{"compound": "IrSbP", "space_group": "No. 14", "method": "LDA", "me* [m₀]": 0.52}
{"compound": "TiAuIn", "space_group": "F-43m", "method": "mTASK", "me* [m₀]": 0.78}
{"compound": "Na2PdF3Br", "space_group": "No. 38", "method": "HSE06", "me* [m₀]": 0.84}
{"compound": "Mg4S2SeTe", "space_group": "No. 8", "method": "LDA", "remark": "doubtful", "me* [m₀]": 0.29}
{"compound": "Ga5AlP4As2", "space_group": "No. 156", "method": "WC", "me* [m₀]": 0.22}
{"compound": "SnHg2ZnTe4", "space_group": "No. 156", "method": "r2SCAN", "remark": "doubtful: the gap is so narrow that the bands may be inverted", "me* [m₀]": 0.06}
{"compound": "BaCu2HfTe4", "space_group": "No. 23", "method": "r2SCAN", "me* [m₀]": 0.50}
{"compound": "K5CuO4", "space_group": "No. 12", "method": "r2SCAN-L", "me* [m₀]": 5.28}
{"compound": "CaMgBiH", "space_group": "No. 129", "method": "HSE06", "me* [m₀]": 0.33}
{"compound": "FrRbLuInI6", "space_group": "No. 216", "method": "PBEsol", "me* [m₀]": 0.31}
{"compound": "half-Heusler TiCoSb", "system": "+0.75% biaxial strain in the (001) plane", "method": "PBEsol", "remark": "doubtful", "me* [m₀]": 2.11}
{"compound": "RbKS", "space_group": "No. 131", "method": "r2SCAN", "me* [m₀]": 0.37}
{"compound": "Cs2SICl3Br2", "space_group": "No. 42", "method": "PBEsol", "me* [m₀]": 0.47}
{"compound": "SbAsO4", "space_group": "No. 88", "method": "WC", "me* [m₀]": 0.58}
{"compound": "Cs2BaCa2Se4", "space_group": "C2/m", "method": "PBEsol", "me* [m₀]": 0.29}
{"compound": "ordered Mg0.2Zn0.8O", "space_group": "No. 119", "method": "MS-PBEl", "me* [m₀]": 0.20}